Task: estimate the r²SCAN+rVV10 result for the reaction O-H* + O-BCl2* → (O)2BCl* + HCl (later ligand exchange; following O-H* + BCl3 → O-BCl2* + HCl; the grafted B is bonded to one O of the surface) on hydroxylated α-Al2O3(0001), with 15.3 bridging OH per nm² (1.37 nm² cell).
Answer: ZPE correction to the barrier -0.04 eV and zero-point vibrational contribution to the energy of reaction to the separated products -0.15 eV

Task: estimate the LAK on r²SCAN geometries result for an O atom (bonded to 1 In, 1 Ga and 1 Zn at 1.92 to 2.04 Å) in amorphous multicomponent oxide with In, Ga and Zn cations in a mole ratio of 2:1:2 (quenched structure 2, no defects) (remark: such values missed their lab check; a learned potential made the glass).
Answer: oxygen-17 quadrupolar coupling C_Q 2.71 MHz

Task: estimate the hybrid DFT (HSE06) result for B on Si's site next to N on O's site in α-quartz SiO2 (P3221) (charge -1, spin 1/2, about C1 symmetry, nucleus: O with 2 Si at 1.60 to 1.63 Å, 2.73 Å from the atom with the most spin, the higher in isotropic coupling's size of 2 such).
Answer: ¹⁷O A_iso -5.31 MHz, anisotropic part b of the ¹⁷O hyperfine interaction (A∥ = a_iso + 2b) -5.07 MHz, oxygen-17 quadrupole coupling constant (QCC) -5.33 MHz, asymmetry parameter of the electric-field-gradient (EFG) tensor 0.27, N↑ − N↓ in the atom's Voronoi cell 0.027 electrons and s contribution to the site's PAW-sphere spin magnetisation 0.001 electrons

Q: What does r²SCAN with half a core hole give for an O atom (neighbours Ga at 2.00 Å (which has 5 O), Zn at 2.00 Å (4 O), Zn at 2.06 Å (4 O), In at 2.36 Å (6 O)) in amorphous InGaZnO4 cooled from the melt at 3 K/ps (defect-free quenched configuration #3, spectral broadening 1 eV, measured ZnO peak used as the energy calibration standard) (remark: not checked against measurements; a learned potential made the glass)?
A: The cross section at the 1st of 3 maxima in the O K-edge NEXAFS spectrum is 1.44 Mb, the X-ray absorption cross-section σ at the 2nd of 3 O K-edge peaks is 0.91 Mb and the absolute height of the 3rd of 3 oxygen K-edge absorption peaks is 0.77 Mb.

Q: What does HISS give for interstitial H in amorphous In-Zn oxide (In:Zn = 1:1) (162-atom sample no. 2, Fermi level at the conduction band minimum, against ½H2) (remark: a learned potential made the glass; not checked against measurements; includes a lasting rearrangement of the glass)?
A: The formation energy of a hydroxyl with two nearby trapped electrons at the most stable site in charge state -1 is -0.05 eV.

Task: estimate the PBEsol at r²SCAN's lattice result for Ba on Hf's site next to interstitial H in monoclinic HfO2 (P21/c) (charge -3, C1 symmetry) (remark: may depend on the cell's size and k-points).
Answer: defect bond length d_H-Hf (shortest) 2.039 angstrom

Task: estimate the DFT-PBEsol result for Si-doped polar orthorhombic HfO2 (Pca2₁) with Si on 9.38% of cation sites (σ = 0, single SQS configuration, Hf29Si3O64) (remark: not checked against measurements; the polar phase is strongly distorted).
Answer: computed bandgap (counting any defect levels) 4.40 eV

Q: What does optB88-vdW//rev-vdW-DF2 give for the reaction RuCp2* → Ru(cyclo[CCHCHCHCH])(Cp)* + H* on Ru(0001) precovered with 7.5 NH per nm² (1.59 nm² cell) (remark: the same calculation in rev-vdW-DF2 missed its lab check on clean surfaces' barriers; any barrier to entering the layer is left out)?
A: The transition-state level on the energy profile, with the gas-phase reactant as zero is -0.32 eV.